Calculated properties

## gas-phase dissociative ionization e⁻ + Mo(C2Me2)(CO)5 → Mo(CO)5 + MeC≡CMe⁺ + 2 e⁻, C2Me2: 2-butyne
PBE0-D3(BJ)//ωB97X-D3(BJ) results
remark: not checked against measurements
thermochemical threshold at 0 K: 10.21 eV

## gas-phase ion-pair formation e⁻ + SiCl(NMe2) → SiCl⁻ + NMe2⁺ (rearranged) + e⁻
PBE0-D3(BJ)//ωB97X-D3(BJ) results
remark: not checked against measurements
thermochemical threshold at 0 K: 8.48 eV

## gas-phase dissociative ionization e⁻ + Hf(NMe2)3(OH) → Hf(NMe2)2(OH) + NMe2⁺ (rearranged) + 2 e⁻
ωB97M-V//ωB97X-D3(BJ) results
remark: not checked against measurements
thermochemical threshold at 0 K: 9.87 eV

## gas-phase ion-pair formation e⁻ + Si(OMe)3(acac) → Si(OMe)3⁺ + acac⁻ + e⁻, acac: acetylacetonato
PBE0-D3(BJ)//ωB97X-D3(BJ) results
remark: not checked against measurements
thermochemical threshold at 0 K: 7.70 eV

## gas-phase dissociative ionization e⁻ + SbMe2Ph → SbMePh⁺ + CH3 + 2 e⁻
PBE0-D3(BJ)//ωB97X-D3(BJ) results
remark: not checked against measurements
thermochemical threshold at 0 K: 9.43 eV

## gas-phase dissociative electron attachment e⁻ + 4-MeOC6H4NH2 → C6H6N (SMILES Nc1cc[c]cc1) + OCH3⁻, parent molecule: 4-methoxyaniline
CCSD(T)//ωB97X-D3(BJ) results
remark: not checked against measurements
thermochemical threshold at 0 K: 2.77 eV

## capture of a free electron by vapor-phase NbF5(NH3) with dissociation to NbF5⁻ + NH3
CCSD(T)//ωB97X-D3(BJ) results
remark: not checked against measurements
thermochemical threshold at 0 K: -0.67 eV

## the gas-phase dissociative electron attachment e⁻ + Pt(OH)(acac) → Pt(OH)⁻ + acac, acac: acetylacetonato
r2SCAN-D4//ωB97X-D3(BJ) results
remark: not checked against measurements
thermochemical threshold at 0 K: 1.82 eV

## gas-phase ion-pair formation e⁻ + AsCl2(SMe) → AsCl2⁻ + SMe⁺ (rearranged) + e⁻
r2SCAN-D4//ωB97X-D3(BJ) results
remark: not checked against measurements; a ground state's spin is unsure
thermochemical threshold at 0 K: 8.79 eV

## gas-phase dissociative electron attachment e⁻ + HfCp(OH)2 → HfCp(OH) + OH⁻
CCSD(T)//ωB97X-D3(BJ) results
remark: not checked against measurements
thermochemical threshold at 0 K: 3.74 eV

## gas-phase dissociative electron attachment e⁻ + TaCl4(Me-amd) → TaCl3(Me-amd)⁻ + Cl, Me-amd: N,N'-dimethylacetamidinato
ωB97M-V//ωB97X-D3(BJ) results
remark: not checked against measurements; a ground state's spin is unsure; spin-contaminated
thermochemical threshold at 0 K: 2.67 eV

## gas-phase dissociative ionization e⁻ + MoO2H(iPr-amd) → MoO2(iPr-amd) + H⁺ + 2 e⁻, iPr-amd: N,N'-diisopropylacetamidinato
PBE0-D3(BJ)//ωB97X-D3(BJ) results
remark: not checked against measurements
thermochemical threshold at 0 K: 15.96 eV